Simulation summary

When the gas-phase ligand exchange SiH3N(CH3)2 + AlI3 → SiH3I + Al(N(CH3)2)I2 is calculated with ωB97M-V//ωB97X-D3(BJ) (remark: not checked against measurements), the ΔH$_{rxn}$ at 298 K is 12.6 kJ mol⁻¹, the ΔG$_{rxn}$ (100 °C, 1 bar) is 15.9 kJ mol⁻¹, the ΔG$_{rxn}$ (200 °C, 1 bar) is 16.7 kJ mol⁻¹, the ΔG$_{rxn}$ (300 °C, 1 bar) is 17.5 kJ mol⁻¹ and the ΔG$_{rxn}$ (400 °C, 1 bar) is 18.2 kJ mol⁻¹.
When adsorbed HBr on a dried amorphous SiO$_{2}$ surface having strained, exposed Si atoms and 1.4 free OH groups per nm² (not dissociated, surface concentration 0.69E14 cm-2) is calculated with r2SCAN+rVV10 (remark: one small patch, and a learned potential made the glass; the surface is metastable, as it has a lower form), the surface deformation energy is 0.10 eV, the distortion energy of the adsorbate, E$_{dist}$,ads is 0.04 eV, the interaction energy between the distorted adsorbate and distorted surface is -0.60 eV, the adsorption energy contribution from nonlocal vdW correlation is -0.20 eV, the adsorption ΔZPE is 0.05 eV and the maximum harmonic frequency of the adsorbate is 1932 cm-1.
We ran r2SCAN ΔSCF on an In atom (with a share of the trapped electrons; neighbours O at 2.10, 2.16, 2.22 and 2.31 Å; nearest metal In at 2.82 Å; 5.3 Å from the defect) at interstitial H (charge -1; as a hydroxyl; nearest metals In at 2.6 Å, In at 2.7 Å, In at 2.9 Å, In at 2.9 Å and Ga at 3.2 Å) in amorphous indium gallium zinc oxide with an atomic ratio of In:Ga:Zn = 3:2:1 (remark: not checked against measurements; a learned potential made the glass; it may ionize in a larger cell; metals trap two of the electrons, and in HSE06 such forms are almost never as stable as charge +1; without the cell's charged background, about 0.2 eV higher per unit of positive charge) and found that its In 3d core-level shift (CLS) from the mean In binding energy in the pristine film is -0.58 eV.
We ran HSE on HfO$_{2}$ in the tetragonal P42/nmc phase with 6.25% barium and 6.25% molybdenum substitution on the cation sublattice (no applied stress, one SQS realization with cell contents Hf$_{28}$Ba$_{2}$Mo$_{2}$O$_{64}$) (remark: not checked against measurements; the tetragonal cell is distorted, and is tetragonal only on average) and found that its average high-frequency dielectric constant ε$_{∞}$ is 4.47.
When the reaction Co(iPr-amd)2(g) + Al(CH3)3(g) → CoAl(s) + 2 CH3CN(g) + 13/2 C2H4(g) + 2 HCN(g) + 9/2 H2(g) (iPr-amd: N,N'-diisopropylacetamidinate) is calculated with RPBE//rev-vdW-DF2 (remark: this method missed its lab check, putting depositions too far uphill), the ZPE-uncorrected reaction energy (electronic energies only) is 7.48 eV, the Δ$_{r}$G at 200 °C, p$_{i}$ = 1 bar for every gas is -3.22 eV, the Δ$_{r}$G at 300 °C, p$_{i}$ = 1 bar for every gas is -5.11 eV and the Δ$_{r}$G at 400 °C, p$_{i}$ = 1 bar for every gas is -6.99 eV.
When an O atom (bonded to 1 Ga and 3 Zn; 3.83 Å from the defect) at interstitial H (charge +1; as a hydroxyl; nearest metals Ga at 2.5 Å, Zn at 2.5 Å, Zn at 2.5 Å, Zn at 2.6 Å and Zn at 2.9 Å) in amorphous indium gallium zinc oxide with an atomic ratio of In:Ga:Zn = 1:1:4 is calculated with LAK on r2SCAN geometries (remark: such values missed their lab check; a learned potential made the glass), the C_Q (e²qQ/h) of ¹⁷O is 2.28 MHz.
We ran r²SCAN on the S–Si complex (S$_{O}$–Si$_{Hf}$) in monoclinic hafnia in P2$_{1}$/c (charge 0, at a 4-fold site of O, C1 symmetry, local vibrational mode: the only one, mainly a stretch of O-Si) (remark: its lab check passed, but had no case like this; may lie within the host's longitudinal optical band) and found that its ²⁸Si→³⁰Si isotope shift of the harmonic frequency for the defect's Si atom is -5.9 cm-1.
We ran optB88-vdW//rev-vdW-DF2 on Mo(110) with adsorbed Mo(PF$_{3}$)$_{4}$ (remark: the same calculation in rev-vdW-DF2 missed its lab check) and found that its formation energy (reference phases: Mo(s), HF(g), PH$_{3}$(g), H$_{2}$(g)) is -10.34 eV.